At the r2SCAN level, an As vacancy with 2 H atoms added near the interface between Al2O3 and cation-terminated In0.5Ga0.5As(001) (2.0 Å inside In0.5Ga0.5As from interface 1, the cation-terminated top In0.5Ga0.5As (001) surface capped by Al2O3) (remark: one site in one model; includes a wider rearrangement of the stack; not checked against measurements) shows a binding energy (positive if bound) relative to 2 separate atoms of interstitial H 7.3 Å into the In0.5Ga0.5As (Fermi level at the VBM of In0.5Ga0.5As) of 1.60 eV, a binding energy (positive if bound) relative to 2 separate atoms of interstitial H 7.3 Å into the In0.5Ga0.5As (Fermi level at mid-gap of In0.5Ga0.5As) of 1.79 eV and a binding energy (positive if bound) relative to 2 separate atoms of interstitial H 7.3 Å into the In0.5Ga0.5As (Fermi level at the CBM of In0.5Ga0.5As) of 1.99 eV.